At the AM05 level, BaCuO$_{2}$ (P3$_{1}$21) shows an electronic DOS in a window of about ±0.4 eV centered on the Fermi energy of 0.571 states/eV per atom.
According to DFT-LDA, a Sb-for-Pb substitution in Pb$_{2}$Sn$_{3}$HgTe$_{6}$ (P-1) (1 out of 6) has an electronic DOS in a window of about ±0.4 eV centered on the Fermi energy of 0.259 states/eV per atom.
According to DFT (r2SCAN), a Cu-for-Co substitution in MnCoPt$_{6}$ (P4/mmm) (1 out of 4) (remark: not the ground state) has an electronic DOS in a window of about ±0.4 eV centered on the Fermi energy of 0.763 states/eV per atom, a spin polarisation near the Fermi level of -3.33 %, a cell spin magnetic moment of 29.1 μ_B and a largest single-site spin moment (m$_{max}$) of 4.170 μ_B.
According to r2SCAN-L, Ir (I4/mmm) has an electronic DOS in a window of about ±0.4 eV centered on the Fermi energy of 0.989 states/eV per atom.
According to BLYP, Pb on a lattice site in fcc Co (1 out of 27) has an electronic DOS in a window of about ±0.4 eV centered on the Fermi energy of 1.119 states/eV per atom, a spin polarisation near the Fermi level of -60.89 % and a largest single-site spin moment (m$_{max}$) of 1.646 μ_B.
At the r2SCAN-L level, a neutral Y vacancy (next to 3 As and 3 Te) in Y$_{8}$As$_{3}$Te$_{4}$Se (R-3m) (supercell size: 32 atoms) shows an electronic DOS in a window of about ±0.4 eV centered on the Fermi energy of 0.355 states/eV per atom.
At the DFT-LDA level, a neutral Bi interstitial in ScZrBi (I4/mmm) (30-atom cell) shows an electronic DOS in a window of about ±0.4 eV centered on the Fermi energy of 0.820 states/eV per atom.
According to DFT (r2SCAN), a Ga-for-Si substitution (6-fold site) in Zr$_{10}$Si$_{7}$ (P-31m) (1 out of 21) has an electronic DOS in a window of about ±0.4 eV centered on the Fermi energy of 0.592 states/eV per atom.